Calculated properties

Compound & System & Theory & Remark & R(Al-N) in the transition-state geometry, new bond [angstrom] & R(C-Al) in the transition-state geometry, new bond [angstrom] & R(Al-C) in the transition-state geometry, bond broken [angstrom] & Lower limit of the transition-state imaginary frequency [cm^-1] \\
\hline
clean AlN(10-10) surface & reaction Al(CH3)3(g) → Al(CH3)2* + CH3* (dissociative adsorption; Al(CH3)2 goes to the N atom and CH3 to the Al atom) at two top atoms that face each other across a trough (bare Al and bare N), 1.23 nm² cell & r2SCAN+rVV10 & the saddle may be that of another motion & 1.86 & 2.10 & 2.29 & 70 \\